r2SCAN+rVV10 run on trigonal Hf2TiC3 (P-3m1, trigonal), Nb_Ti, 1 in every 4 substituted (remark: doubtful: it includes the strain energy of another functional's geometry) finished: substitution energy = 0.28 eV
DFT-PBE run on trigonal In2GaP2Sb (P3m1, trigonal) finished: lowest optical phonon at the zone centre (negative if imaginary) = 35.02 cm⁻¹
DFT-PBEsol run on B1 InAs (001) surface, 16.9-Å-thick slab finished: density of states within about 0.2 eV of the Fermi level = 0.582 states/eV per atom
mBJ run on cubic perovskite KMgF3 finished: computed widest gap near the Fermi level = 10.85 eV, computed gap between filled and empty levels = 10.85 eV
r2SCAN+rVV10 run on cubic ZrN (001) surface, 13.7-Å-thick slab finished: work function = 2.22 eV [observed: ZrN (Fm-3m): work function = 3.9 eV]
DFT-PBEsol run on trigonal TiMoAlC (P-3m1, trigonal) finished: lattice constant a = 3.021 Å, lattice constant c = 13.45 Å, density = 5.714 g/cm³, mean distance to the nearest neighbour = 2.261 Å, shortest distance between two atoms = 2.087 Å
PET-OMat-S (machine-learned potential) run on monoclinic Na2LiBi3S6 (C2/m, monoclinic) finished: volume = 23.6 Å³/atom
MS2 run on orthorhombic LaNi2As2 (Cmme, orthorhombic), Co_Ni (4-fold site), 1 in every 12 substituted (remark: doubtful: it includes the strain energy of another functional's geometry) finished: substitution energy = 0.07 eV